Within rev-vdW-DF2, the reaction SiFN(CH3)2* → N(CH3)2* + SiF* on Si-terminated Mo5Si3(110) is found to have a transition-state N–Si bond length for the bond being broken of 2.55 angstrom, an abs(ν_imag) at the TS, rigid slab of 129 1/cm, a net atomic Bader charges summed over the adsorbate in the transition state of -0.56 e and a ZPVE correction to the forward barrier height of -0.02 eV. The reaction Zr(NMe2)4 → Zr(NMe2)3* + NMe2* (dissociative adsorption) on clean buckled-dimer Ge(100)-p(2×2) (1.28 nm² cell) was studied in HSE06-D3(BJ)//r²SCAN+rVV10 (remark: r2SCAN+rVV10 missed its lab check on barriers; crowded by its periodic images; the saddle may be that of another motion), where its energy barrier measured from the adsorbed state equals 0.31 eV, its transition-state energy relative to the separated reactants equals -2.79 eV and its reverse activation energy equals 0.09 eV.